DFT results

[r2SCAN + T-matrix and Boltzmann transport] 3C-SiC (space group F-43m), Ca incorporated on the Si sublattice, charge -1, 1 unpaired electron, no free-carrier scattering, 1e20 defects/cm³ (remark: this method missed its lab check on dopants that give free carriers; leaves out scattering by the defect's spin or reorientation; may not be converged in the phonon mesh): phonon thermal conductivity at room temperature with the defect's mass mismatch but unchanged force constants = 425 W/mK